Simulation summary

C₆H₄CuN₅ in P1̄, triclinic by GW (G₀W₀@r²SCAN) → calculated least direct gap 3.35 eV, quasiparticle weight at valence top 0.65, quasiparticle weight at conduction bottom 0.76, calculated band gap with spin-orbit coupling 3.33 eV, calculated least direct gap with spin-orbit coupling 3.34 eV
Ba4Nb2O9 in P63/m, interstitial O, in the growth that favours it most by r²SCAN with HSE06 band edges (remark: further charges may be stable) → formation energy with Fermi level at valence band top (charge 0) 1.32 eV
KLiMnN₂ in C2/m, monoclinic by r²SCAN+SOC → magnetic anisotropy constant 0.13 MJ/m³, magnetic anisotropy energy 0.054 meV per magnetic atom
Cu₂CdSiSe₃S in Cm, monoclinic, hydrogen in an interstitial position by HSE06 → transition level above valence band (+1/-1) 0.97 eV, transition level below conduction band (+1/-1) 0.70 eV
Sm3TlC in Pm-3m, electrons by HSE06 → Seebeck coefficient at 300 K (doping 1e+18 per cm³) -7 μV/K, Seebeck coefficient at 300 K (doping 1e+19 per cm³) -16 μV/K, Seebeck coefficient at 300 K (doping 1e+20 per cm³) -72 μV/K, Seebeck coefficient at 300 K (doping 1e+21 per cm³) -40 μV/K
Ag₂TcBr₄F₂ in P1̄, triclinic by r²SCAN+rVV10 → distance to the next valence band of its spin 0.10 eV
CaMnO2 in Pmmn by r²SCAN+SOC → orbital moments (spins along [0.97 1 0], Mn) 0.002 μB, orbital moments (spins along c, Mn) 0.002 μB
LiAlB₁₄ in Imma, orthorhombic, temperature: 600 K by r2SCAN → lattice thermal conductivity within one 100 nm grain (a) 4.1 W/(m K), lattice thermal conductivity within one 100 nm grain (b) 2.2 W/(m K), lattice thermal conductivity within one 100 nm grain (c) 3.5 W/(m K)
Zn₄B₆O₁₂S in I4̄3m, cubic, temperature: 300 K by r2SCAN → lattice thermal conductivity 27 W/(m K), lattice thermal conductivity in 100 nm grains 7.8 W/(m K), lattice thermal diffusivity 11 mm²/s
K₆OCl₃ in R3̄c, rhombohedral by r²SCAN+rVV10 → mean Bader charge (K) 0.78 e, mean Bader charge (O) -1.51 e, mean Bader charge (Cl) -0.89 e
Zr3TaCo8 in R3m by r²SCAN+SOC → magnetic anisotropy constant -0.15 MJ/m³, magnetic anisotropy energy -0.020 meV per magnetic atom
rhombohedral dibismuth triselenide in R3̄m, rhombohedral by r²SCAN+SOC (remark: The undoped crystal's own electrons and holes change the coefficient by 10 μV/K or more up to 10¹⁸ per cm³ at 300 K, up to 10¹⁹ at 600 K and up to 10²⁰ at 900 K, and the second set's often at heavier doping and lower temperature too. Those values, of which some even have their sign reversed, hang on the gap, and on giving electrons and holes the same relaxation time. r2SCAN usually makes a gap too narrow. HSE06 gives these bands a gap of 0.09 eV) → undoped Seebeck coefficient (600 K) -34 μV/K, undoped Seebeck coefficient (900 K) -16 μV/K
β-zinc metaphosphate by r2SCAN → rms displacement along one axis at 298 K (Zn) 0.115 Å, rms displacement along one axis at 298 K (P) 0.100 Å, rms displacement along one axis at 298 K (O) 0.141 Å
Rb₂Pt₃S₄ in Fmmm, orthorhombic by r²SCAN+rVV10 → rms displacement at 298 K (Rb, a) 0.166 Å, rms displacement at 298 K (Rb, b) 0.167 Å, rms displacement at 298 K (Rb, c) 0.146 Å, rms displacement at 298 K (Pt, a) 0.117 Å, rms displacement at 298 K (Pt, b) 0.105 Å, rms displacement at 298 K (Pt, c) 0.127 Å
W₃Te₂Se₄ in P6̄m2, hexagonal, tungsten monovacancy, Wyckoff site 1a, x = 0, y = 0, z = 0 by HSE06 → transition level above valence band (+1/0) 0.39 eV, transition level below conduction band (+1/0) 0.70 eV, transition level above valence band (0/-1) 0.78 eV, transition level below conduction band (0/-1) 0.31 eV, transition level above valence band (-1/-2) 0.99 eV, transition level below conduction band (-1/-2) 0.10 eV
PbCl2-type thorium disulphide in Pnma, orthorhombic by GW (G₀W₀@r²SCAN) → calculated least direct gap 2.07 eV, calculated band gap with spin-orbit coupling 2.00 eV, calculated least direct gap with spin-orbit coupling 2.00 eV
K₂Ir(IO₃)₆ in R3̄, rhombohedral by r2SCAN → sizes of spin moments (with spin-orbit coupling, Ir) 0.18 μB
BaF4 in P21/m, holes by HSE06+SOC → Seebeck coefficient at 600 K (doping 1e+18 per cm³) 831 μV/K, Seebeck coefficient at 600 K (doping 1e+19 per cm³) 633 μV/K, Seebeck coefficient at 600 K (doping 1e+20 per cm³) 434 μV/K, Seebeck coefficient at 600 K (doping 1e+21 per cm³) 235 μV/K
MnAuBr6 in C2/m by r²SCAN+U+rVV10 shifted to the HSE06 gap → direct absorption at 589 nm 6.6 per μm
Ba₄Zr₃O₁₀ in I4/mmm, tetragonal, potassium substituting for barium, 4e site at (0, 0, 0.3), most favorable growth conditions for the defect by r²SCAN with HSE06 band edges → formation energy with Fermi level in mid gap -0.44 eV
GdSi–InGaP₂ (001) interface by r2SCAN → interface energy -0.87 J/m²
Ba₃Co(CN)₃ in P6₃/m, hexagonal, temperature: 300 K by r2SCAN → lattice thermal conductivity (c) 4.7 W/(m K)
Fe₂AlB₂ MAB phase, neutral aluminum monovacancy, Al-rich limit by r2SCAN (remark: ends as Fe on Al's site, 4.8 Å from a vacancy of Fe) → change of net moment 1.2 μB
CrNi₉Si₂ in P4/mmm, tetragonal by r²SCAN+SOC → orbital moments (spins along c, Cr) -0.006 μB, orbital moments (spins along a, Cr) 0.001 μB
TaW in P2₁/m, monoclinic by r2SCAN → permittivity at 633 nm (ε1) -1.9
Fr₃RbHg₂F₉ in P3̄m1, trigonal by r2SCAN → magnon bandwidth 1090 meV
In0.375Al0.625P/In0.625Al0.375P on GaAs(001) by HSE06+SOC → electron barrier from the first layer into the second 0.137 eV
Co₂NiSi₂ in Pmma, orthorhombic by r²SCAN+SOC → magnetic anisotropy constant 0.072 MJ/m³, magnetic anisotropy energy 0.025 meV per magnetic atom
dichromium tritelluride (Cr₂Te₃) in R3̄, rhombohedral by r²SCAN+SOC → magnetic anisotropy constant 1.12 MJ/m³, magnetic anisotropy energy 0.44 meV per magnetic atom, magnetic anisotropy field 5.0 T, magnetic hardness parameter 2.12, bound on the energy product 63 kJ/m³
Sr₄Nb₂O₉ in P6₃/m, hexagonal, chlorine substituting for oxygen, Wyckoff 12i, x = 0.08, y = 0.35, z = 0.6, growth conditions giving the defect its lowest formation energy by r²SCAN with HSE06 band edges → formation energy with Fermi level in mid gap 0.22 eV
BiFeO₃ (112̄0) (R3c) on an AlInP₂ (112) (P4̄m2) [zincblende (110)] substrate by r²SCAN+rVV10 → interface dipole -0.97 eV
TaPtS5 in Cmcm by r²SCAN+SOC (remark: The undoped crystal's own electrons and holes change the coefficient by 10 μV/K or more up to 10²⁰ per cm³ at 300 K, up to 10²¹ at 600 K and up to 10²¹ at 900 K, and the second set's often at heavier doping and lower temperature too. Those values hang on the overlap, and on giving electrons and holes the same relaxation time. r2SCAN can close a real gap. HSE06 gives these bands no gap) → undoped Seebeck coefficient (a, 600 K) 0 μV/K, undoped Seebeck coefficient (a, 900 K) 0 μV/K